Computed values

a single Ti adatom on free-standing pristine monolayer 1H-WSe2 under 2% biaxial tensile strain (adsorption geometry, 81-atom sheet under periodic boundary conditions) was studied in r2SCAN+rVV10, where its E_HOMO vs. vacuum level on the side with the atom equals -3.81 eV and its E_LUMO − E_vac (atom side) equals -3.68 eV. Within HSE06+rVV10 on r2SCAN+rVV10 geometries, single Zr atom on suspended 1H-MoS2 monolayer with a 21.8° 5-7 tilt grain boundary having Mo-Mo bonds (adsorption geometry, 120-atom sheet under periodic boundary conditions) (remark: the cell has a second, opposite boundary) is found to have an E_HOMO vs. vacuum level on the side with the atom of -5.58 eV and an E_LUMO − E_vac (atom side) of -4.84 eV. Within HSE06+rVV10 on r2SCAN+rVV10 geometries, one Y adatom on free-standing monolayer h-BN with a Stone-Wales defect (at the site where it settles coming from above, 72 atoms per repeat unit of the sheet) (remark: the atom heals the defect) is found to have an E_HOMO vs. vacuum level on the side with the atom of -3.60 eV and an E_LUMO − E_vac (atom side) of -2.23 eV. Within HSE06+rVV10 on r2SCAN+rVV10 geometries, isolated Re atom on defective free-standing ML 1T-HfS2 (one V_S, upper S sublayer) (at the site where it settles coming from above, 47 atoms per repeat unit of the sheet) is found to have an E_HOMO vs. vacuum level on the side with the atom of -5.88 eV and an E_LUMO − E_vac (atom side) of -4.78 eV. Sr/h-BN free-standing monolayer with a pentagon-heptagon grain boundary, tilt angle 21.8°, homoelemental N-N bonds (one Sr atom) (at the site where it settles coming from above, 96 atoms per repeat unit of the sheet) was studied in HSE06+rVV10 on r2SCAN+rVV10 geometries (remark: the cell has a second, opposite boundary), where its E_HOMO vs. vacuum level on the side with the atom equals -4.65 eV and its E_LUMO − E_vac (atom side) equals -1.99 eV.